Simulation summary

Ir substituting for Ta in amorphous Ta₃₆Si₁₄N₅₀, site average by DFT (r2SCAN) (remark: not checked against measurements; a learned potential made the glass; some hops differ from the host atom's; only 1 site gave a value; sites were chosen for an easy hop of the host's atom) -> energy gained on bringing a Ta vacancy from far away to a neighbouring site 0.07 eV
Al6Re (space group Cmcm) by DFT-PBEsol (remark: not checked against measurements) -> E_f(Schottky) per formula unit, defects at infinite separation 8.67 eV, energy to form two complementary antisites, unbound and far apart 3.07 eV, Al Frenkel pair formation energy for well-separated defects 2.60 eV, Re Frenkel pair formation energy for well-separated defects 3.93 eV
low-density amorphous structure of InGaZnO₄ at 5.53 grams per cubic centimetre, O atom (neighbours Zn at 1.96 Å (which has 4 O), Zn at 2.09 Å (4 O), In at 2.11 Å (5 O), In at 2.30 Å (5 O)), non-defective cell, melt-quench realization 7 by DFT (r2SCAN) (remark: not checked against measurements; a learned potential made the glass) -> initial-state contribution to the O 1s binding energy shift from the average over O atoms in the defect-free film 0.51 eV
4H-SiC (space group P63mc), Zn on C's site, 4H polytype, hexagonal (h) C site, neutral, 2 unpaired electrons by DFT-PBEsol (remark: its small supercell probably lowers the symmetry; from a small supercell, whose images affect the defect strongly; sensitive to a small gap between the defect's levels) -> bond-stretching force constant k between Zn and its nearest Si neighbor 14.5 eV/Å², Zn–Si stretching force constant for the 2nd to 4th nearest Si atoms 11.3 eV/Å²
hydroxylated m-HfO₂(1̄11) with terminal and bridging OH coverages of 2.3 and 2.3 nm⁻², F atom (bonded to C; one of 3 alike) of intact adsorbed CF4, adsorbate coverage of 0.76 per nm² by HSE06 ΔSCF on r²SCAN+rVV10 geometries (remark: not checked against measurements) -> F 1s binding energy minus that of F bonded to C in gaseous CF₄ -0.73 eV
diamond cubic Si (space group Fd-3m), Tl on Si's site, charge -1, no free-carrier scattering, 1e20 defects/cm³ by r²SCAN + T-matrix and Boltzmann transport (remark: this method missed its lab check on dopants that give free carriers) -> κ_lat at room temperature with the defects modeled as pure mass disorder 57.8 W/(m K), phonon thermal conductivity at room temperature with defect-induced force-constant changes but no mass difference 121 W/(m K)
gaseous GeMe3(acac), name: (acetylacetonato)trimethylgermane by binary-encounter-Bethe (BEB) theory on Hartree-Fock orbitals with an ωB97M-V threshold (remark: not checked against measurements) -> electron-impact total ionization cross section (TICS) at 10 eV 0.280 Å², electron-impact total ionization cross section (TICS) at 12 eV 0.909 Å², electron-impact total ionization cross section (TICS) at 15 eV 2.57 Å², electron-impact total ionization cross section (TICS) at 20 eV 7.98 Å², electron-impact total ionization cross section (TICS) at 30 eV 16.4 Å², electron-impact total ionization cross section (TICS) at 50 eV 23.7 Å²
C₂H₆ adsorbed on TiN(111) terminated by a complete O layer on the sites of the next N layer, intact molecule, surface coverage 1.08 nm^-2 by rev-vdW-DF2 (remark: not checked against measurements; an idealized termination) -> adsorption energy, defined as E(adsorbate/surface) − E(surface) − E(free adsorbate) -0.18 eV
amorphous InGaZnO_x (In/Ga/Zn molar ratio 1/1/4), O atom (neighbours Zn at 2.02 Å (which has 5 O), Zn at 2.04 Å (4 O), In at 2.11 Å (4 O), Zn at 2.19 Å (6 O); 2.56 Å from the defect) at interstitial H (charge -1; as H on metal; nearest metals Zn at 1.7 Å, In at 1.8 Å, Zn at 2.6 Å, Ga at 3.2 Å and Zn at 3.2 Å) by HSE06 on r²SCAN geometries (remark: such values missed their lab check; a learned potential made the glass; usually not the lowest form at this charge) -> ¹⁷O C_Q 3.54 MHz, EFG tensor asymmetry 0.83
LaPdPb (space group No. 189), at the r2SCAN equilibrium geometry by r²SCAN with spin–orbit coupling + Boltzmann transport with a constant mean free path (remark: not checked against measurements) -> transverse orbital magnetoresistance Δρ/ρ at Bλ = 100 T nm (averaged over three axes) 0.95 %, transverse orbital magnetoresistance Δρ/ρ at Bλ = 1000 T nm (averaged over three axes) 46 %, orbital Δρ∥/ρ0 averaged over three axes at Bℓ = 100 T·nm 0.18 %, orbital Δρ∥/ρ0 averaged over three axes at Bℓ = 1000 T·nm 3.6 %
an isolated pair of neutral Rh and Cs atoms, lowest electronic state found by scalar-relativistic r²SCAN -> energy of the highest occupied orbital at an internuclear distance of 1.4 Å -5.89 eV, energy of the highest occupied orbital at an internuclear distance of 1.5 Å -5.62 eV, energy of the highest occupied orbital at an internuclear distance of 1.6 Å -5.20 eV, energy of the highest occupied orbital at an internuclear distance of 1.8 Å -4.10 eV, energy of the highest occupied orbital at an internuclear distance of 2 Å -3.34 eV, energy of the highest occupied orbital at an internuclear distance of 2.2 Å -2.78 eV
low-cristobalite SiO₂ (101) facet terminated by single silanols at 4.9/nm², surface O atom (bonded to 2 Si; 2.9 Å below the surface's top heavy atom; one of 8 alike) by HSE06 ΔSCF on r²SCAN+rVV10 geometries (remark: its lab check passed, but had no case like this) -> vacuum-referenced O 1s core-level binding energy calibrated against one experimental peak 537.95 eV
Nb₃Al (space group No. 223), chlorine interstitial defect (Clᵢ) by LAK + defect scattering theory (remark: not checked against measurements; the lattice has imaginary phonons in one or more functionals; may not be converged with the cell's size; a host atom left its site as it relaxed; may depend on the cell's size; another form has nearly the same energy) -> dilute-limit defect resistivity per at.% 62.4 μΩ cm per at.%
gas-phase ligand exchange WH2Cp2 + SiH2Cl2 → WHCp2Cl + SiH3Cl by PW6B95-D3(BJ)//ωB97X-D3(BJ) (remark: not checked against measurements) -> activation enthalpy at 298 K relative to the separated reactants on the singlet surface 127.9 kJ mol⁻¹
HCHO on clean Rh(111), intact molecule, surface coverage 1.01 nm^-2 by RPBE -> shortest bond from adsorbate C to surface Rh 2.09 angstrom
CH₃CH₂O(a) → CH₃CHO(a) + H(a) on the Mo(110) facet by optB88-vdW//rev-vdW-DF2 (remark: not checked against measurements) -> ΔEr (each adsorbed species calculated separately) -0.01 eV
TiRuSi (space group Ima2), r2SCAN structure, axes c < a < b by LAK + Boltzmann transport with a constant mean free path (remark: the same calculation in r2SCAN missed its lab check; so anisotropic that a polycrystal's value can lie far from the mean) -> effective carrier density derived from the magnitude of the averaged Hall coefficient at 295 K 2.37 ×10²² cm⁻³, carrier Hall mobility normalised to a mean free path of 1 nm at 295 K 0.738 cm2/V·s
β-phase Si₃N₄(0001) with surface group densities of 6.0 nm⁻² (NH₂) and 6.0 nm⁻² (NH), reaction N-Hf(NH2)2(NEtMe)* + NH3 → N-Hf(NH2)3* + HNEtMe (co-reactant's ligand exchange; following N-H* + Hf(NEtMe)4 → N-Hf(NEtMe)3* + HNEtMe and then N-Hf(NEtMe)3* + NH3 → N-Hf(NH2)(NEtMe)2* + HNEtMe and then N-Hf(NH2)(NEtMe)2* + NH3 → N-Hf(NH2)2(NEtMe)* + HNEtMe; the grafted Hf is bonded to one NH and one NH2 of the surface), 1.50 nm² surface cell by transition-state theory on ωB97M-V//r²SCAN+rVV10 (remark: r2SCAN+rVV10 missed its lab check on barriers) -> log10 r (r in s⁻¹ per free site), from the gas phase at 1 Torr and 100 °C -2.1, log10 r (r in s⁻¹ per free site), from the gas phase at 1 Torr and 200 °C -1.2, log10 r (r in s⁻¹ per free site), from the gas phase at 1 Torr and 300 °C -0.6, log10 r (r in s⁻¹ per free site), from the gas phase at 1 Torr and 400 °C -0.1, common logarithm of the rate constant in s⁻¹ for the adsorbed reactant to cross the barrier at 100 °C 1.7, common logarithm of the rate constant in s⁻¹ for the adsorbed reactant to cross the barrier at 200 °C 4.0
Cd-doped polar orthorhombic HfO₂ (Pca2₁) with Cd on 6.25% of cation sites and charge-compensating vacancies on 3.12% of O sites, fully relaxed Hf₃₀Cd₂O₆₂ supercell, one special quasi-random structure by DFT (LDA) (remark: not checked against measurements) -> direction-averaged optical permittivity 5.12
Ru-alloyed Co(0001), with a top-layer Ru fraction of 0.25 by r²SCAN+rVV10 (remark: the added element's arrangement is assumed) -> work function φ 5.18 eV
crystalline InGaZnO₄ (R3m) at a substitutional Ce doping level of 3.1×10²¹/cm³ (Ga-site fraction 25%), gallium and zinc occupying different crystal layers, neutral dopant superlattice, r2SCAN cell parameters of the undoped host, SOC excluded by HSE06 on r²SCAN geometries (remark: not checked against measurements; the conduction band edge is ill-defined) -> majority-spin energy shift due to doping of the lowest-lying state of the split conduction band bottom -0.573 eV, fraction of the majority-spin conduction-band-edge spectral weight in the lowest of its split levels 40 %, energy change from undoped to doped crystal for the second-lowest majority-spin sublevel of the conduction band minimum 0.820 eV, spectral weight of the second-lowest level into which the conduction band edge splits (majority spin) 45 %
t-phase Hf₀.₅Zr₀.₅O₂ (space group P42/nmc) with 3.12 cation% Ge, fully relaxed Zr₁₆Hf₁₅GeO₆₄ supercell, one special quasi-random structure by DFT-PBEsol (remark: not checked against measurements) -> calculated energy gap (counting any defect levels) 4.19 eV
polar orthorhombic (Pca21) HfO2 with Al on 6.25% of the cation sites, Y on 6.25% of the cation sites and compensating vacancies on 3.12% of the O sites, stress-free, one quasi-random Hf28Al2Y2O62 cell, uniform polarization reversal with oxygen crossing the cation planes, through Pbcm by r²SCAN+rVV10 (remark: not checked against measurements; the polar phase is strongly distorted) -> barrier height for polarization switching 164.1 meV per formula unit, end-point energy difference of the switching path (final minus initial) at fixed dopant arrangement 19.8 meV per formula unit, spontaneous polarization Ps (half the switched charge along c) 84.8 μC/cm²
ordered Hf₀.₅Zr₀.₅O₂ (space group No. 7), oxygen–oxygen defect pair (Oᵢ–Oᵢ), polar orthorhombic phase, Hf and Zr in alternate (001) planes, charge 0, on the O site with 2 Zr at 2.04 to 2.16 Å and 1 Hf at 2.13 Å, atom: Zr with 8 O at 2.03 to 2.31 Å, 2.1 Å from the defect by r²SCAN ΔSCF (remark: such values missed their lab check, which had only other elements) -> Zr 3d core-level shift (CLS) referenced to the ideal bulk crystal -0.13 eV, Zr 3d initial-state CLS vs. defect-free bulk -0.13 eV, ΔEB(Zr 3d) due to final-state effects (vs. the pristine host) 0.00 eV
tetragonal P42/nmc phase of Hf₀.₅Zr₀.₅O₂ with Ge on 3.12% of the cation sublattice and charge-uncompensated vacancies on 3.12% of the O sublattice, fully relaxed Zr₁₆Hf₁₅GeO₆₂ supercell, one special quasi-random structure by HSE06 on r²SCAN+rVV10 geometries (remark: the same calculation in r2SCAN+rVV10 missed its lab check) -> total energy relative to the ferroelectric orthorhombic phase (Pca21) 28.7 meV per formula unit
amorphous InGaZnO_x (In/Ga/Zn molar ratio 1/3/2), Ga atom (bonded to 4 O; 3.01 Å from the defect) at an O vacancy holding two H (charge 0; as two H on metals; the missing O was bonded to 2 Ga and 1 Zn; nearest metals Ga at 1.9 Å, Ga at 2.0 Å, Zn at 2.2 Å, Ga at 3.1 Å and Ga at 3.2 Å) by HSE06 on r²SCAN geometries (remark: such values missed their lab check; a learned potential made the glass) -> C_Q (e²qQ/h) of ⁷¹Ga -19.3 MHz
amorphous InGaZnO_x (In/Ga/Zn molar ratio 2/1/2), In atom (bonded to 6 O; 3.84 Å from the defect) at an O vacancy (charge 0; the missing O was bonded to 3 In; nearest metals In at 1.8 Å, In at 1.9 Å, In at 2.5 Å, In at 3.2 Å and Zn at 3.5 Å) by HSE06 on r²SCAN geometries (remark: such values missed their lab check, which had only other elements; a learned potential made the glass) -> ¹¹⁵In quadrupolar coupling constant C_Q -313 MHz
amorphous Ga₂O₃, O atom (bonded to 3 Ga; 2.92 Å from the defect) at an O vacancy (charge 0; the missing O was bonded to 3 Ga; nearest metals Ga at 1.2 Å, Ga at 1.9 Å, Ga at 2.5 Å, Ga at 3.3 Å and Ga at 3.4 Å) by HSE06 on r²SCAN geometries (remark: such values missed their lab check; a learned potential made the glass; includes a lasting rearrangement of the glass) -> ¹⁷O C_Q 5.52 MHz
fourth intermediate in the aqueous cleavage of the Si-N bond of Si(NHSiH3)2F-NHSiH3 (a cluster model of silicon nitride) by water (helped by H2PO4⁻), 3 further explicit waters, etchant at 1 mol/L, associative path; at this point: adduct by ωB97M-V/SMD//B3LYP-D4 -> Si-N WBO (bond to leaving group) 0.43, central Si atomic charge (IAO) 1.79 e, IAO charge q(N) of the leaving atom -0.94 e, Wiberg bond index of the newly formed Si–O bond 0.66
gas-phase dissociation BHMeCl⁺ → BHCl⁺ + CH3 by ωB97M-V//ωB97X-D3(BJ) (remark: not checked against measurements) -> D(0 K) 1.37 eV
gas-phase ion-pair formation e⁻ + Al(nBu)Cl2 → AlCl2⁻ + nBu⁺ (rearranged) + e⁻ by CCSD(T)//ωB97X-D3(BJ) (remark: not checked against measurements) -> thermochemical reaction threshold ΔE(0 K) 8.22 eV
amorphous In-Ga-Zn oxide (In:Ga:Zn = 4:2:3), O atom (bonded to 3 In and 1 Zn; 3.32 Å from the defect) at an O vacancy (charge +2; the missing O was bonded to 3 In; nearest metals In at 2.3 Å, In at 2.4 Å, In at 2.7 Å, Ga at 3.0 Å and Zn at 3.1 Å) by DFT (r2SCAN) (remark: such values missed their lab check; a learned potential made the glass; includes a lasting rearrangement of the glass) -> ¹⁷O C_Q -4.44 MHz, EFG tensor asymmetry 0.57